| Formula | Space group | System | Method | Remark | Result |
|---|---|---|---|---|---|
| Zn4Cd6SeSTe8 | P1, triclinic | biaxially strained by +0.5% in the (001) plane | r2SCAN meta-GGA | - | average volume per atom 30.9 Å3/atom |
| Ta3HfO8 | I4/mmm, tetragonal | - | r2SCAN meta-GGA | - | unit cell dimension a 4.998 Å; unit-cell edge length c 9.953 Å; ρ 11.34 g/cm³; mean nearest-neighbour (NN) spacing 2.152 Å |
| Mn6FeInO2 | Fm-3m, cubic | - | MS-B86bl | - | average volume per atom 12.9 Å3/atom |
| NbAgGe2 | P4/nmm | - | PET-MAD-S 1.6 (machine-learned potential) | without LO-TO splitting | top zone-centre optical mode 232 cm^-1 |
| Cs2KYBr6 | Fm-3m | +3.6% biaxial strain in the (001) plane | r2SCAN meta-GGA | - | strain energy 11.04 meV per atom; ⟨σ∥⟩ (tension positive) 1.133 GPa |
| RhRuAl | Fmmm, orthorhombic | - | DFT (PBEsol) | - | density of states within about 0.2 eV of the Fermi energy 0.828 states/eV per atom |
| chalcostibite CuSbS2 | Pnma, orthorhombic | at p = 1.5 GPa | DFT (PBEsol) | doubtful: the result may have an error that comes from the set-up or the analysis | electron effective mass 0.36 m0 |
| UFe4C4 | I4/m, tetragonal | - | SevenNet-l3i5 (machine-learned potential) | doubtful: the cell is unstable against strain in DFT | bulk modulus B0 165 GPa |